Relaxed structures from a DFT study of As on Ga's site at the Ga core of the perfect 60° dislocation in GaP (F-43m)

They can include metastable forms and reference structures, such as a clean host or a free molecule. Learned potentials proposed many of the starting structures, and made any amorphous part.

The defect in the dipole's cell (AsGa287P288, charge +2), relaxed in r2SCAN:
576
Lattice="18.2202 -18.9769 -0.8794 21.7806 18.9769 0.4988 0 0 15.4207" pbc="T T T"
P 23.816 -0.416 -0.207
P 22.114 -3.564 0.001
Ga 17.616 -2.762 -0.021
Ga 24.332 -2.752 0.004
P 20.065 -6.719 0.14
Ga 22.284 -5.931 0.123
P 15.46 -3.603 0.06
P 19.852 -16.206 0.187
Ga 15.503 -15.419 0.235
Ga 22.139 -15.406 0.188
P 22.298 -13.034 0.216
Ga 24.571 -12.272 0.235
Ga 17.864 -12.249 0.239
P 17.904 -9.886 0.241
P 24.622 -9.874 0.213
Ga 20.121 -9.087 0.199
P 26.882 -6.639 0.189
Ga 15.634 -5.953 0.195
P 29.177 -3.28 0.17
P 10.666 -0.664 0.24
P 15.649 -13.061 0.297
Ga 26.877 -9.066 0.254
Ga 29.136 -5.749 0.256
Ga 13.523 -9.128 0.351
P 13.468 -6.798 0.35
Ga 11.188 -2.93 0.367
Ga 31.641 -2.647 0.444
P 11.324 -9.904 0.479
Ga 9.108 -6.132 0.585
P 38.899 -0.419 0.63
P 32.315 -0.337 0.61
Ga 34.604 0.41 0.632
P 6.885 -6.783 0.693
P 9.097 -3.843 0.709
Ga 4.985 -2.745 0.843
P 35.064 2.749 0.791
Ga 30.902 3.809 0.934
Ga 33.111 6.759 0.915
P 5.519 -0.425 1.032
Ga 7.858 0.31 1.045
Ga 1.175 0.425 1.006
P 30.879 6.103 1.018
P 8.486 2.636 1.108
Ga 28.666 9.879 1.126
As 29.118 0.826 1.171
P 28.705 3.078 1.221
Ga 10.908 3.328 1.236
P 10.878 5.78 1.215
Ga 26.486 6.819 1.227
P 13.132 9.087 1.234
P 26.457 9.141 1.232
P 24.329 5.953 1.327
Ga 13.124 6.663 1.286
P 19.874 9.08 1.335
Ga 15.389 9.876 1.304
Ga 22.089 9.886 1.313
P 22.148 12.248 1.336
P 15.453 12.268 1.304
Ga 17.724 13.033 1.347
Ga 24.363 13.068 1.298
P 15.621 2.732 1.419
Ga 24.46 3.603 1.387
P 17.693 5.916 1.367
Ga 19.91 6.713 1.367
P 17.921 15.403 1.404
P 24.539 15.425 1.375
Ga 20.206 16.214 1.414
P 13.862 -0.502 1.5
P 22.31 2.754 1.476
Ga 17.838 3.546 1.451
Ga 16.016 0.378 1.598
P 20.519 -0.419 1.692
P 27.172 -0.259 1.739
Ga 22.688 0.408 1.687
P 18.75 -3.569 1.929
Ga 20.943 -2.767 1.899
P 25.586 -3.47 1.976
Ga 14.345 -2.8 1.968
Ga 27.851 -2.612 2.023
Ga 18.783 -15.403 2.121
Ga 21.193 -12.239 2.143
P 21.245 -9.865 2.13
Ga 23.488 -9.077 2.129
P 16.741 -6.741 2.124
P 23.456 -6.69 2.066
Ga 18.935 -5.931 2.059
Ga 25.697 -5.87 2.091
P 16.537 -16.232 2.153
P 18.951 -13.038 2.161
Ga 14.587 -12.251 2.235
P 27.996 -9.912 2.199
Ga 16.805 -9.097 2.172
P 30.266 -6.613 2.211
P 14.609 -9.908 2.265
Ga 12.374 -6.037 2.292
Ga 32.557 -5.887 2.345
P 12.253 -3.718 2.276
Ga 10.226 -9.164 2.429
P 32.712 -3.5 2.392
P 10.202 -6.858 2.487
Ga 35.06 -2.757 2.454
Ga 31.338 0.706 2.49
Ga 5.845 -5.968 2.644
P 35.574 -0.421 2.57
Ga 37.861 0.401 2.565
P 5.937 -3.63 2.748
Ga 8.146 -2.965 2.673
Ga 34.079 3.624 2.728
P 31.854 2.956 2.844
P 34.16 5.956 2.822
P 2.211 -0.397 2.927
P 8.759 -0.7 2.998
Ga 4.497 0.418 2.957
P 5.008 2.755 2.994
Ga 7.359 3.482 3.029
P 7.463 5.877 3.05
Ga 29.794 6.831 2.979
P 29.772 9.14 3.031
P 27.595 6.082 3.139
Ga 9.748 6.632 3.122
Ga 12.007 9.928 3.141
P 12.171 2.621 3.203
Ga 27.624 3.773 3.179
P 14.302 5.892 3.237
P 16.52 9.08 3.241
P 23.183 9.094 3.236
Ga 25.375 9.917 3.173
P 25.414 12.257 3.213
Ga 12.632 0.263 3.322
P 25.546 2.824 3.343
Ga 14.41 3.504 3.307
P 21.034 5.923 3.302
Ga 16.542 6.698 3.281
Ga 23.224 6.74 3.257
Ga 18.759 9.867 3.262
P 18.827 12.238 3.273
Ga 21.067 13.042 3.271
P 21.267 15.406 3.332
Ga 23.512 16.241 3.316
P 18.999 2.75 3.405
Ga 21.187 3.563 3.387
P 17.188 -0.422 3.573
P 23.869 -0.399 3.642
Ga 19.367 0.397 3.58
Ga 26.002 0.518 3.636
Ga 17.616 -2.762 3.834
P 15.46 -3.602 3.916
P 22.121 -3.555 3.855
Ga 24.34 -2.743 3.866
P 19.85 -16.207 4.041
Ga 22.138 -15.407 4.042
P 20.067 -6.716 3.994
P 26.878 -6.642 4.043
Ga 15.635 -5.951 4.05
Ga 22.288 -5.926 3.977
P 29.158 -3.291 4.027
Ga 15.488 -15.421 4.086
P 22.297 -13.034 4.07
Ga 24.57 -12.272 4.089
Ga 17.86 -12.249 4.093
P 17.904 -9.886 4.095
P 24.621 -9.875 4.067
Ga 20.122 -9.085 4.054
Ga 26.875 -9.068 4.107
Ga 29.13 -5.757 4.106
P 10.668 -0.665 4.094
P 15.643 -13.061 4.15
Ga 13.525 -9.126 4.206
P 13.469 -6.797 4.205
Ga 11.189 -2.931 4.222
P 11.327 -9.902 4.334
Ga 31.597 -2.634 4.3
Ga 9.109 -6.133 4.44
P 6.886 -6.785 4.549
P 38.899 -0.421 4.478
P 32.133 -0.289 4.462
Ga 34.502 0.428 4.474
P 9.098 -3.844 4.565
P 35.038 2.754 4.644
Ga 4.987 -2.746 4.698
Ga 30.892 3.805 4.83
Ga 33.117 6.762 4.774
P 5.522 -0.426 4.885
Ga 7.86 0.31 4.9
Ga 1.175 0.424 4.858
P 30.891 6.101 4.88
P 8.487 2.636 4.963
P 28.741 3.013 5.046
Ga 28.668 9.877 4.982
Ga 10.908 3.329 5.091
P 10.878 5.78 5.07
Ga 13.124 6.663 5.141
Ga 26.492 6.817 5.083
P 13.132 9.087 5.089
P 26.459 9.139 5.087
P 17.693 5.915 5.223
P 24.33 5.958 5.187
Ga 19.911 6.712 5.225
P 19.875 9.079 5.191
Ga 15.388 9.876 5.159
Ga 22.09 9.885 5.17
P 22.15 12.247 5.191
P 15.453 12.268 5.157
Ga 17.724 13.033 5.201
Ga 24.364 13.067 5.156
P 24.541 15.423 5.231
P 15.622 2.732 5.275
P 22.307 2.754 5.334
Ga 17.839 3.546 5.308
Ga 24.451 3.61 5.266
P 17.921 15.402 5.255
Ga 20.206 16.212 5.267
P 13.862 -0.501 5.357
P 20.529 -0.418 5.542
Ga 16.017 0.378 5.455
Ga 22.703 0.408 5.532
P 27.154 -0.338 5.59
P 18.753 -3.567 5.784
P 25.572 -3.509 5.835
Ga 14.345 -2.799 5.823
Ga 20.947 -2.766 5.754
P 23.446 -6.703 5.921
Ga 18.937 -5.929 5.913
Ga 25.684 -5.894 5.949
Ga 27.829 -2.657 5.893
Ga 29.051 0.876 5.867
P 16.527 -16.232 6.002
Ga 18.776 -15.405 5.971
P 18.947 -13.04 6.015
Ga 21.189 -12.243 5.997
P 21.241 -9.87 5.985
Ga 16.808 -9.093 6.027
Ga 23.483 -9.086 5.984
P 16.744 -6.738 5.979
Ga 14.595 -12.243 6.093
P 14.613 -9.902 6.121
P 27.996 -9.911 6.053
P 30.265 -6.611 6.063
Ga 12.374 -6.037 6.147
P 12.253 -3.718 6.132
Ga 32.555 -5.881 6.193
P 32.71 -3.49 6.23
Ga 10.228 -9.164 6.285
P 10.203 -6.858 6.342
Ga 35.057 -2.753 6.3
P 35.545 -0.412 6.389
Ga 37.845 0.403 6.398
Ga 5.846 -5.97 6.5
Ga 8.144 -2.967 6.528
Ga 31.352 0.69 6.51
P 5.936 -3.632 6.604
Ga 34.095 3.641 6.599
P 31.896 2.958 6.719
P 34.172 5.968 6.683
P 2.216 -0.397 6.776
Ga 4.501 0.419 6.809
P 5.009 2.756 6.847
Ga 29.802 6.831 6.836
P 8.755 -0.702 6.854
Ga 7.36 3.482 6.883
P 7.463 5.878 6.904
P 29.774 9.14 6.888
Ga 27.648 3.772 6.99
P 27.603 6.08 6.993
Ga 9.748 6.633 6.976
Ga 12.007 9.929 6.996
Ga 25.378 9.911 7.032
P 12.171 2.622 7.059
P 14.301 5.892 7.092
Ga 16.541 6.698 7.136
Ga 23.226 6.741 7.117
P 16.52 9.079 7.094
P 23.184 9.095 7.094
Ga 18.759 9.867 7.116
P 18.828 12.238 7.126
P 25.415 12.253 7.07
Ga 21.067 13.042 7.125
Ga 12.632 0.264 7.178
P 25.57 2.806 7.19
Ga 14.409 3.504 7.162
Ga 21.188 3.561 7.247
P 21.036 5.922 7.159
P 21.268 15.405 7.184
Ga 23.513 16.241 7.169
P 19 2.75 7.262
P 17.194 -0.42 7.427
Ga 19.376 0.397 7.434
P 23.848 -0.413 7.503
Ga 25.98 0.48 7.477
P 22.118 -3.561 7.712
Ga 17.618 -2.761 7.689
Ga 24.339 -2.757 7.722
Ga 22.285 -5.931 7.834
P 15.461 -3.601 7.771
P 19.849 -16.206 7.891
Ga 15.499 -15.419 7.946
Ga 22.137 -15.407 7.894
P 22.296 -13.035 7.924
Ga 24.57 -12.274 7.944
Ga 17.863 -12.248 7.949
P 24.62 -9.877 7.922
Ga 20.121 -9.087 7.91
P 20.065 -6.718 7.85
P 26.879 -6.647 7.9
Ga 15.636 -5.95 7.905
P 29.168 -3.293 7.887
P 10.666 -0.667 7.945
P 15.648 -13.06 8.008
P 17.904 -9.885 7.951
Ga 26.876 -9.071 7.963
Ga 29.134 -5.757 7.963
Ga 13.526 -9.125 8.062
P 13.47 -6.795 8.061
Ga 11.187 -2.933 8.078
P 11.328 -9.901 8.191
Ga 31.63 -2.641 8.16
Ga 9.108 -6.134 8.296
P 38.9 -0.419 8.312
Ga 34.575 0.42 8.349
P 6.885 -6.787 8.405
P 9.096 -3.845 8.42
P 32.273 -0.322 8.369
P 35.058 2.756 8.507
Ga 4.985 -2.745 8.553
Ga 33.117 6.763 8.632
P 5.52 -0.426 8.74
Ga 1.176 0.425 8.702
Ga 30.901 3.802 8.685
P 30.893 6.099 8.74
Ga 7.859 0.31 8.756
P 8.486 2.636 8.818
Ga 28.668 9.874 8.838
P 28.744 3.003 8.892
Ga 10.908 3.329 8.947
P 10.878 5.781 8.925
Ga 26.5 6.799 8.944
P 13.131 9.088 8.944
P 26.462 9.126 8.945
P 24.336 5.948 9.041
Ga 13.123 6.664 8.996
P 19.873 9.08 9.046
Ga 15.388 9.876 9.01
Ga 22.088 9.887 9.025
P 22.148 12.249 9.047
P 15.453 12.268 9.005
Ga 24.363 13.069 9.009
P 15.62 2.732 9.13
Ga 24.472 3.597 9.115
P 17.692 5.915 9.078
Ga 19.909 6.713 9.079
Ga 17.724 13.034 9.052
P 17.923 15.403 9.1
P 24.539 15.425 9.085
Ga 20.208 16.214 9.116
P 13.862 -0.502 9.21
P 22.318 2.751 9.189
Ga 17.837 3.546 9.163
Ga 16.017 0.378 9.308
P 20.53 -0.418 9.401
P 27.166 -0.34 9.444
Ga 22.706 0.404 9.397
P 18.752 -3.568 9.639
Ga 20.946 -2.767 9.61
P 25.574 -3.511 9.691
Ga 14.345 -2.8 9.678
Ga 27.833 -2.656 9.748
Ga 29.095 0.848 9.679
Ga 18.787 -15.403 9.828
P 21.242 -9.87 9.84
Ga 23.484 -9.087 9.84
P 16.743 -6.738 9.834
P 23.447 -6.705 9.777
Ga 18.936 -5.93 9.769
Ga 25.685 -5.895 9.804
P 16.544 -16.23 9.859
P 18.952 -13.039 9.87
Ga 14.596 -12.244 9.948
Ga 21.192 -12.242 9.852
P 27.996 -9.913 9.91
Ga 16.808 -9.093 9.883
P 30.267 -6.615 9.92
P 14.613 -9.903 9.977
Ga 12.374 -6.037 10.003
Ga 32.56 -5.896 10.048
P 12.253 -3.717 9.988
Ga 10.226 -9.165 10.141
P 32.729 -3.514 10.085
P 10.202 -6.858 10.198
Ga 35.076 -2.759 10.156
P 35.626 -0.428 10.243
Ga 37.892 0.401 10.254
Ga 31.397 0.673 10.344
Ga 5.844 -5.968 10.353
Ga 8.143 -2.966 10.384
P 5.934 -3.63 10.459
Ga 34.094 3.638 10.456
P 34.173 5.967 10.54
P 2.208 -0.394 10.63
P 31.895 2.953 10.58
P 8.755 -0.701 10.709
Ga 4.495 0.419 10.664
P 5.007 2.756 10.701
Ga 7.358 3.481 10.738
Ga 29.802 6.827 10.693
P 29.773 9.137 10.744
P 7.463 5.877 10.759
Ga 9.747 6.632 10.832
P 12.17 2.622 10.914
Ga 27.673 3.732 10.874
P 14.301 5.892 10.947
P 27.612 6.052 10.854
P 16.518 9.081 10.949
P 23.183 9.093 10.946
Ga 12.007 9.927 10.852
Ga 25.376 9.914 10.88
P 25.414 12.255 10.923
Ga 12.63 0.263 11.031
P 25.578 2.796 11.049
Ga 14.408 3.504 11.017
P 21.035 5.922 11.012
Ga 16.54 6.699 10.99
Ga 23.227 6.737 10.967
Ga 18.758 9.869 10.971
P 18.826 12.24 10.98
Ga 21.065 13.045 10.98
P 21.265 15.409 11.039
Ga 23.511 16.244 11.024
P 19 2.75 11.114
Ga 21.19 3.561 11.097
P 17.189 -0.422 11.28
Ga 19.367 0.397 11.286
Ga 26.011 0.474 11.347
P 23.867 -0.412 11.364
Ga 17.616 -2.762 11.544
P 15.46 -3.602 11.626
P 22.118 -3.561 11.566
Ga 24.339 -2.758 11.577
P 20.065 -6.718 11.705
Ga 22.285 -5.931 11.688
P 29.174 -3.289 11.742
P 19.854 -16.206 11.75
Ga 15.507 -15.418 11.799
Ga 22.14 -15.407 11.752
P 22.298 -13.035 11.781
Ga 24.571 -12.273 11.8
Ga 17.866 -12.248 11.805
P 17.905 -9.885 11.806
P 24.621 -9.877 11.778
Ga 20.122 -9.087 11.765
Ga 26.877 -9.07 11.819
P 26.881 -6.646 11.755
Ga 15.634 -5.952 11.76
Ga 29.136 -5.753 11.819
P 10.666 -0.665 11.803
P 15.652 -13.059 11.862
Ga 13.524 -9.127 11.917
P 13.468 -6.797 11.916
Ga 11.187 -2.931 11.933
P 11.326 -9.905 12.046
Ga 31.648 -2.655 12.004
Ga 9.108 -6.132 12.15
P 32.369 -0.36 12.161
P 38.91 -0.419 12.183
Ga 34.637 0.411 12.179
P 6.884 -6.783 12.258
P 9.096 -3.843 12.275
Ga 4.983 -2.744 12.408
P 35.07 2.754 12.358
Ga 30.882 3.787 12.542
Ga 33.112 6.758 12.487
P 5.516 -0.424 12.596
Ga 7.856 0.31 12.61
Ga 1.181 0.425 12.566
P 30.888 6.088 12.596
P 8.484 2.636 12.673
Ga 28.666 9.879 12.69
P 28.746 2.947 12.799
Ga 10.907 3.329 12.802
P 10.877 5.78 12.781
Ga 26.493 6.808 12.783
P 13.131 9.088 12.8
P 26.459 9.133 12.792
P 17.692 5.916 12.932
P 24.333 5.947 12.891
Ga 13.123 6.664 12.852
Ga 19.91 6.714 12.933
P 19.873 9.081 12.9
Ga 15.388 9.874 12.868
Ga 22.088 9.887 12.878
P 15.454 12.265 12.865
P 22.147 12.25 12.901
Ga 17.724 13.032 12.91
Ga 24.362 13.069 12.864
P 24.537 15.427 12.94
P 15.621 2.732 12.984
P 22.314 2.752 13.04
Ga 17.837 3.547 13.016
Ga 24.468 3.596 12.964
P 17.927 15.401 12.963
Ga 20.211 16.215 12.976
P 13.862 -0.502 13.065
P 20.52 -0.42 13.25
Ga 16.016 0.378 13.163
Ga 22.691 0.405 13.239
P 27.176 -0.343 13.332
P 18.75 -3.569 13.494
P 25.57 -3.515 13.546
Ga 14.345 -2.8 13.533
Ga 20.944 -2.768 13.464
P 23.445 -6.706 13.632
Ga 18.936 -5.931 13.624
Ga 27.827 -2.651 13.597
P 16.543 -16.231 13.717
Ga 18.786 -15.404 13.685
P 18.951 -13.039 13.727
Ga 21.192 -12.243 13.708
P 21.241 -9.871 13.696
Ga 16.808 -9.094 13.738
Ga 23.483 -9.088 13.695
P 16.742 -6.739 13.689
Ga 25.683 -5.896 13.658
Ga 29.143 0.776 13.672
Ga 14.596 -12.245 13.802
P 14.613 -9.904 13.832
P 27.996 -9.911 13.766
P 30.267 -6.61 13.777
P 12.253 -3.717 13.842
Ga 12.374 -6.036 13.858
Ga 32.56 -5.893 13.908
P 32.728 -3.509 13.948
Ga 10.226 -9.162 13.994
Ga 35.074 -2.759 14.015
P 10.202 -6.857 14.053
P 35.612 -0.426 14.117
Ga 37.884 0.4 14.121
Ga 31.477 0.622 14.083
Ga 5.844 -5.967 14.208
Ga 8.144 -2.965 14.238
P 5.935 -3.629 14.313
Ga 34.097 3.635 14.305
P 31.905 2.923 14.416
P 34.174 5.963 14.392
P 2.209 -0.394 14.493
Ga 4.496 0.419 14.523
Ga 29.79 6.839 14.534
P 8.757 -0.7 14.563
P 5.008 2.756 14.559
Ga 7.359 3.482 14.595
P 7.463 5.878 14.616
P 29.771 9.146 14.596
Ga 27.646 3.785 14.684
P 27.591 6.092 14.707
Ga 9.748 6.633 14.688
Ga 12.007 9.93 14.708
Ga 25.376 9.913 14.734
P 12.171 2.621 14.768
P 14.302 5.892 14.803
Ga 16.541 6.699 14.846
Ga 23.226 6.739 14.819
P 16.519 9.08 14.806
P 23.183 9.094 14.8
Ga 18.758 9.868 14.827
P 18.826 12.24 14.838
P 25.414 12.255 14.777
Ga 21.065 13.044 14.837
Ga 12.63 0.261 14.886
P 25.572 2.799 14.899
Ga 14.409 3.504 14.872
P 21.035 5.922 14.866
P 21.265 15.409 14.899
Ga 23.511 16.243 14.882
P 18.999 2.75 14.969
Ga 21.188 3.561 14.95
P 17.19 -0.422 15.137
Ga 19.37 0.397 15.143
Ga 25.946 0.459 15.172
